Simulation summary

At the LDA level, a sheet of HfSnPtS6 shows an electron affinity of 5.28 eV. According to r²SCAN, Mg substituting for Ag in La2RuAgC (space group P4/mmm) (1 in 6) has a lattice constant a of 5.365 Å, a lattice constant c of 3.909 Å, a mean distance from the doped site to its 8 nearest neighbours of 3.374 Å and a change in volume per atom of 0.511 %. At the MACE-MPA-0 (machine-learned potential) level, the (010) surface of Pb4SnSe4Te (space group Cm) (4.3 Å film) shows a surface energy of 0.16 J/m2. According to HSE, orthorhombic In3LaY2Ga3 (space group No. 38) (remark: doubtful: it includes the strain energy of another functional's geometry) has a formation energy of -0.62 eV/atom. According to GGA-PBEsol, Ga substituting for Zn in LiNbO3-type ZnGeO3 (space group R3c) (1 in 8) has a substitution energy of 0.16 eV. According to GGA-PBEsol, Ta substituting for Nb in K2NbSnO6 (space group Fm-3m) (1 in 4) has a substitution energy of -0.67 eV. According to HISS, monoclinic BaScCuSe3 (space group No. 11) has a theoretical widest gap near the Fermi level of 1.632 eV and a theoretical gap between filled and empty levels of 1.632 eV. According to LDA, gold substituting for nickel in trigonal TiNiAl2 (space group No. 156) (on 1 of 9 sublattice sites) has a density of states within about 0.4 eV of the Fermi level of 0.701 states/eV per atom.